DFT results

* F4̄3m ScNiSb(100) covered by Fm3̄m LiBr(100): r2SCAN+rVV10 ideal work of separation (W_sep) 0.526 J m⁻², shortest nearest-neighbour distance across the interface 2.53 angstrom, potential step due to the interface dipole -0.611 eV
* I-4 ZnGa2Se4(100) on P63mc GaN(11-20): r2SCAN+rVV10 ideal work of separation (W_sep) 0.406 J m⁻², shortest nearest-neighbour distance across the interface 2.56 angstrom, potential step due to the interface dipole -0.819 eV
* P6₃/mmc Mg(0001) covered by Fm3̄m Ir(111): r2SCAN+rVV10 ideal work of separation (W_sep) 3.53 J m⁻², shortest nearest-neighbour distance across the interface 2.54 angstrom, work function of Ir minus that of Mg 1.75 eV
* Fm-3m Ag(111) on P-31m BaSb2O6(10-11): r2SCAN+rVV10 (remark: this method failed a lab check: work of separation) ideal work of separation (W_sep) 0.869 J m⁻²
* R-3m Bi2Te3(0001) on Pnma Sb2S3(100): r2SCAN+rVV10 ideal work of separation (W_sep) 0.218 J m⁻², shortest nearest-neighbour distance across the interface 3.59 angstrom, potential step due to the interface dipole -0.0492 eV
* P3̄m1 CaZn₂P₂(0001) covered by Fm3̄m Pb(111): r2SCAN+rVV10 (remark: this method failed a lab check: work of separation) ideal work of separation (W_sep) 0.715 J m⁻²
* Pnma NiSi(111) covered by Fm3̄m VN(100): r2SCAN+rVV10 ideal work of separation (W_sep) 2.13 J m⁻², shortest nearest-neighbour distance across the interface 1.84 angstrom, work function of VN minus that of NiSi -0.767 eV
* Pn3̄m Ag₂O(110) covered by P6₃/mmc MnAs(101̄0): r2SCAN+rVV10 (remark: this method failed a lab check: work of separation) ideal work of separation (W_sep) 2.00 J m⁻²
* Aea2 Si₂CN₄(100) covered by I4̄2d CuInSe₂(110): r2SCAN+rVV10 ideal work of separation (W_sep) 0.790 J m⁻², shortest nearest-neighbour distance across the interface 1.90 angstrom, potential step due to the interface dipole -0.713 eV
* Pm3̄n W(110) covered by Pm3̄m CuAu₃(110): r2SCAN+rVV10 ideal work of separation (W_sep) 4.68 J m⁻², shortest nearest-neighbour distance across the interface 2.57 angstrom, work function of CuAu₃ minus that of W 0.608 eV
* Fd3̄m LaMg₂(111) covered by I4₁/amd Sn(110), lattice match 2: r2SCAN+rVV10 ideal work of separation (W_sep) 2.28 J m⁻², shortest nearest-neighbour distance across the interface 2.90 angstrom, work function of Sn minus that of LaMg₂ 1.38 eV
* Pt(111) bonded to La₂SiO₅(1̄01): r2SCAN+rVV10 (remark: this method failed a lab check: a work of adhesion's change between two substrates) separation work 1.16 J m⁻², interfacial work of adhesion (bounded above by 2γ of the metal) 1.16 J m⁻², wetting angle 117 °
* Cmc2₁ SrBi₂Ta₂O₉(100) covered by Pm3̄m CoAl(100): r2SCAN+rVV10 (remark: this method failed a lab check: work of separation) ideal work of separation (W_sep) 3.13 J m⁻²
* Fm-3m Ir(111) on P-3m1 BaMg2Sb2(0001): r2SCAN+rVV10 (remark: this method failed a lab check: work of separation) ideal work of separation (W_sep) 2.38 J m⁻²
* F4̄3m GaAs(110) covered by Fd3̄m Mg₂GeO₄(110): r2SCAN+rVV10 ideal work of separation (W_sep) 1.77 J m⁻², shortest nearest-neighbour distance across the interface 1.86 angstrom, potential step due to the interface dipole 0.567 eV
* I4/mcm Mo5Si3(110) on Fddd TiSi2(010), fit 3: r2SCAN+rVV10 ideal work of separation (W_sep) 3.94 J m⁻², shortest nearest-neighbour distance across the interface 2.32 angstrom, work function of Mo₅Si₃ minus that of TiSi₂ 0.186 eV